* P_Al at the Al3Sc(111)//Ti(0001) CSL interface, substituting for Al 3.6 Å from the interface plane, one solute atom per 0.87 nm², matched at 1:4 surface cells, rotated by 0°, Ti strained by -1.6% and -1.6%: DFT (r2SCAN) (remark: not checked against measurements; an idealized interface, with no sites tried inside the Ti; a lower structure may exist; a lower, rearranged form isn't counted) energy change on moving the solute from a substitutional site in bulk Al3Sc to the segregation site -0.24 eV
* K_i in a-SiCN:H ([H] = 21 at.%), charge 0, mean over cells: DD-PBE0 on r²SCAN geometries (remark: not checked against measurements; the glass is a bond-switching model; charge or spin leaves the guest in some cells; the guest binds to a flaw of the glass in some cells; a lower path may be missing) barrier to diffuse 10 Å from its lowest-energy site 2.73 eV
* gallium(III) arsenide (F-43m), zinc interstitial at the As-core 90-degree Shockley partial, Burgers vector 1/6⟨112⟩, line along ⟨110⟩, glide plane (111), core structure: glide set, with the double-period reconstruction, one defect per 16.0 Å of line: HSE06 on r²SCAN geometries (remark: not checked against measurements) most stable charge state at the dislocation core with the Fermi level at mid-gap -2 e, lowest-formation-energy charge state in the bulk crystal, EF at midgap 2 e, bulk defect level (+2/0) above Ev 0.78 eV
* amorphous HfO2 with 6.7 OH per 100 Å² of surface, reaction O-H* + HfCp2Cl2 → O-Hf(C5H5)2Cl* + HCl (HfCp2Cl2 = dichlorobis(cyclopentadienyl)hafnium) at a full inhibitor layer of bis(dimethylamino)dimethylsilane (bound by SiMe2(NMe2)2 + H* → SiC4H12N* + C2H7N; 1.7 per nm²), less one molecule per cell,, 1.19 nm² cell: ωB97M-V//r²SCAN+rVV10 (remark: not checked against measurements; from a constrained structure, not a true saddle; one patch of a glass that a learned potential made) ΔE‡ relative to the separated reactants 0.14 eV, surface reaction barrier starting from the adsorbed state 1.60 eV, shift of the transition-state energy by the inhibitor, inhibited less uninhibited surface, each at its best site 0.75 eV